Simulation summary

When yttrium incorporated on the hafnium sublattice neighboring nitrogen incorporated on the oxygen sublattice in monoclinic HfO2 [P2_1/c] (charge +3, spin 1/2, on the O site with 3 Hf at a mean 2.08 Å, about C1 symmetry, nucleus: N with 2 O at 1.34 to 1.36 Å, 2 Hf at 2.47 to 2.58 Å and 1 Y at 2.95 Å, part of the defect and with the most spin) is calculated with r2SCAN on HSE06 geometries (remark: in a test radical the isotropic part was over 25% off the all-electron value), the isotropic ¹⁴N hfcc is 59.3 MHz and the nitrogen-14 anisotropic hyperfine parameter (A∥ − a)/2 is 41.2 MHz. When a Ga atom (neighbours O at 1.88, 1.92, 1.93, 1.94 and 1.97 Å; nearest metal Ga at 2.79 Å; 2.29 Å from the defect) at interstitial H (charge +1; as a hydroxyl; nearest metals Ga at 2.3 Å, Ga at 2.3 Å, Ga at 2.5 Å, Ga at 3.3 Å and Ga at 3.3 Å) in amorphous Ga-Zn mixed oxide with a molar Ga-to-Zn ratio of 5:1 is calculated with HSE06 on r2SCAN geometries (remark: such values missed their lab check; a learned potential made the glass), the gallium-71 quadrupolar coupling C_Q is 25.4 MHz and the electric-field-gradient (EFG) asymmetry η is 0.49. When potassium incorporated on the gallium sublattice in β-Ga2O3 [C2/m] (1×10²⁰ defects per cm³ on octahedral gallium sites, each of charge -2, ignoring scattering by free electrons and holes, mean over crystal directions) is calculated with PBEsol (partly with r2SCAN force constants) + T-matrix and Boltzmann transport (remark: the same calculation in r2SCAN missed its lab check on dopants that give free carriers), the LTC at 300 K with the defect modelled solely by its mass difference ΔM is 16.7 W/(m K). We ran optB86b-vdW on r2SCAN geometries on bismuth diffusion by exchange with a vacancy in NbAl3 [I4/mmm] (Al-site substitutional–vacancy pair, vacancy also on the Al site) (remark: not checked against measurements) and found that its solute–vacancy binding energy (positive = attractive) is 0.83 eV. We ran PBE0-D3(BJ)//ωB97X-D3(BJ) on the gas-phase dissociation SeMe(NHtBu) → SeMe + NHtBu (remark: not checked against measurements) and found that its bond dissociation energy (BDE) at 0 K is 2.23 eV. When Cu incorporated on an interfacial Ru lattice site in a commensurate RuAl(110)/Ti(0001) heterostructure (1 solute per 1.26 nm², 10:18 surface unit cell match, twist angle 5.3°, Ti strain -2.2% and -4.2%) is calculated with DFT (r2SCAN) (remark: this method missed its lab check; an idealized interface, with no sites tried inside the Ti; the conductor would break within itself first), the effect of solute on work of separation, per solute atom, Rice-Wang (positive = cohesion-enhancing, negative = embrittling), RuAl-side fracture surface carrying the solute is -0.61 eV and the ΔW_sep/A, solute on the RuAl fracture surface is -0.08 J/m^2. When a Si dangling bond (backed by three Si, a model of the Pb1 centre) near the interface of Si(001)/SiO2 interface, model 2 (1.1 Å into the Si from interface 2, total charge 0, reaction: Si• + HF → Si-F + H) is calculated with DFT (r2SCAN) (remark: one path at one site in one model; the released atom ends up bonded, not free; an end point may not be fully relaxed; the products have a lower arrangement; only H's modes are counted; not checked against measurements), the zero-point energy correction to the forward activation energy, with hydrogen is -0.189 eV, the zero-point correction to the forward migration or reaction barrier for ²H is -0.134 eV, the zero-point energy correction to the reverse barrier for hydrogen is -0.080 eV, the ΔZPE of the reverse barrier with deuterium is -0.057 eV, the ZPE correction to the reaction energy (H) is -0.109 eV and the reaction-energy shift from zero-point motion for ²H is -0.077 eV. We ran binary-encounter-Bethe (BEB) theory on G0W0 levels//ωB97X-D3(BJ) on gaseous HfCl4(C2H4) (name: tetrachloro(ethylene)hafnium) (remark: not checked against measurements) and found that its total electron impact ionisation cross-section at 100 eV is 22.0 Å², its total electron impact ionisation cross-section at 200 eV is 17.0 Å², its total electron impact ionisation cross-section at 500 eV is 9.80 Å² and its total electron impact ionisation cross-section at 1000 eV is 5.89 Å². When Hf0.5Zr0.5O2, polar orthorhombic phase (Pca21) (uniform switching through the tetragonal structure, (011) film, ε_biax = +1%, one quasirandom Hf16Zr16O64 cell) is calculated with HSE06 on r2SCAN+rVV10 geometries (remark: not checked against measurements), the barrier height for polarization switching is 63.1 meV per formula unit. We ran DFT (r2SCAN) on an In atom (bonded to 5 O at 2.09 to 2.22 Å) in amorphous In-Ga-Zn oxide (In:Ga:Zn = 2:1:3) (defect-free, quenched sample 3) (remark: such values missed their lab check, which had only other elements; a learned potential made the glass) and found that its C_Q(¹¹⁵In) is 69 MHz and its electric-field-gradient (EFG) asymmetry η is 0.24. We ran DFT (PBEsol) on random substitution of nickel by copper in NiSi [Pnma] (defect-to-lattice-site ratio 6.2:100, corresponding to 12% of the nickel positions) and found that its crystallographic density Dx is 6.07 g/cc and its volume change relative to the perfect crystal with the same number of lattice sites (uncertainty at least 0.5 percentage points) is 1.0 %. We ran DFT (PBEsol) on wurtzite-structure AlN containing 8.33 at.% zinc and 8.33 at.% zirconium relative to total cations ((0001) film, equibiaxial strain -1%, one SQS realization (Al40Zn4Zr4N48), lowest unconstrained path found for polarization switching in 48 f.u.) (remark: not checked against measurements) and found that its barrier height for polarization switching is 85.0 meV per formula unit.